According to r2SCAN on HSE06 geometries, C$_{O}$ in m-ZrO$_2$ (charge -1, spin 1/2, on the O site with 4 Zr at a mean 2.21 Å, about C1 symmetry, nucleus: O with 4 Zr at 2.16 to 2.25 Å, 2.69 Å from the atom with the most spin) (remark: this charge is never the stable one) has an e²qQ/h for ¹⁷O of -0.70 MHz and a ∫(ρ↑ − ρ↓) dV over the atom's Voronoi cell of 0.034 electrons. According to PBEsol on r2SCAN+rVV10 geometries, Al-for-Hf substitution at the (010)-plane 180° ferroelectric domain wall in o-phase (Pca2_1) Hf$_{0.5}$Zr$_{0.5}$O$_2$ (with the tetragonal pattern reversed and the polar layers in register, which is locally Pbca, cations ordered in planes that alternate along c, at +1% biaxial strain across the polar axis, charge -1, defect at (0, 0, 0) of the non-polar parent's cell, one defect per 53 Å² of wall, wall moving with oxygen crossing the cation plane) (remark: not checked against measurements) has a barrier to domain-wall motion in the defect-free reference, same wall area of 0.762 eV. According to PBE0-D3(BJ)//ωB97X-D3(BJ), dissociative electron attachment to gas-phase BHCl yielding H⁻ and BCl (remark: not checked against measurements) has a 0 K thermochemical threshold energy of 2.29 eV. According to r2SCAN meta-GGA, neutral V$_{Ta}$ in tantalum nitride (TaN) (space group P-6m2) (with pure tantalum as the reservoir for the removed atom) (remark: not checked against measurements) has a formation energy E$_f$ of 3.66 eV.